Calculated properties

Calculations on O vacancy with added H near the amorphous HfO$_2$/amorphous Al$_2$O$_3$ interface (5.5 Å into the amorphous HfO2 from interface 1) with DFT-HSE06 (remark: one site in one model; a lower structure may be missing; the passivant doesn't stay bonded at the defect; includes a wider rearrangement of the stack; an unsure charge correction; not checked against measurements) yield a H binding energy relative to interstitial H 5.8 Å into a-HfO$_2$, positive if bound, E$_F$ at the VBM of a-HfO$_2$ of -0.16 eV and a H binding energy relative to interstitial H 5.8 Å into a-HfO$_2$, positive if bound, E$_F$ at midgap of a-HfO$_2$ of -0.16 eV.